Calculated properties

According to r2SCAN, an ordered alloy with Y substituting for 1 of 16 Cu atoms in Cu (space group Fm-3m) (Cu₁₅Y cell with Im-3m symmetry, no net charge) has an average lattice constant a (per host unit cell) of 3.683 Å.
According to PBEsol, an ordered alloy with Nb substituting for 1 of 16 W atoms in W (space group Im-3m) (charge-neutral W₁₅Nb cell with Pm-3m symmetry) has an average lattice constant a (per host unit cell) of 3.160 Å.